P substituting for Pt in PtTe2 [P-3m1] (1 in 9) was studied in PET-MAD-S 1.6 (machine-learned potential) (remark: doubtful: it relaxed to a cell whose proportions differ from the given one's by over 8%), where its substitutional energy equals 1.78 eV.
Within GGA-PBEsol, the Li_i^{0} defect in Al5InN5P [Cm, monoclinic] (36 atoms per supercell) is found to have a density of states N(E) averaged over approximately E_F ± 0.4 eV of 0.107 states/eV per atom.
A sheet of AsSeCl [C2/m, monoclinic] (thickness 1 layer) was studied in HSE06+D3, where its ionisation energy equals 6.49 eV.
TaSn2PtSe8 [Pm] was studied in DFT-LDA, where its density of states N(E) averaged over approximately E_F ± 0.4 eV equals 0.267 states/eV per atom.
LaRuIrB2 [I-4m2] was studied in r²SCAN+SOC, where its E_form equals -0.68 eV atom⁻¹.
PtHf6Ge2 [P31m, trigonal] was studied in GGA-PBEsol, where its density of states N(E) averaged over approximately E_F ± 0.4 eV equals 0.836 states/eV per atom.
Within HSE06 hybrid DFT, Rh substituting for Cu in Cu2O [Pn-3m] (1 in 16) is found to have a substitutional energy of 1.13 eV.
The (10-10) surface of Cu2Al [P-3m1] (10.7 Å film) was studied in GGA-PBEsol, where its density of states N(E) averaged over approximately E_F ± 0.2 eV equals 0.337 states/eV per atom.
Within DD-r²SCANH, CrSeI [P2_1/m, monoclinic] is found to have a computed maximum bandgap in the neighbourhood of the Fermi energy of 1.393 eV, a computed electronic gap between occupied and empty levels of 1.393 eV and a largest single-site spin moment (m_max) of 3.288 Bohr magnetons.
In substituting for Ge in Be2Ge2PAs3 [C2] (25% In) was studied in HSE06 hybrid DFT, where its computed maximum bandgap in the neighbourhood of the Fermi energy equals 0.757 eV and its computed electronic gap between occupied and empty levels equals 0.000 eV.
A neutral Mn vacancy in Mn2SCl2 [C2/m] (30-atom cell) was studied in DSH, where its computed maximum bandgap in the neighbourhood of the Fermi energy equals 3.042 eV, its computed electronic gap between occupied and empty levels equals 1.308 eV, its net magnetic moment of the simulation cell (spin only) equals 3 Bohr magnetons and its largest single-site spin moment (m_max) equals 4.649 Bohr magnetons.
hexagonal barium metatitanate [P6_3/mmc, hexagonal] was studied in vdW-DF-C09 (remark: doubtful: it includes the strain energy of another functional's geometry), where its E_form equals -3.61 eV atom⁻¹. Measurements on BaTiO3 (P4mm) find a formation enthalpy of -1659.8 kJ/mol, or -3.4405 eV/atom (298 K).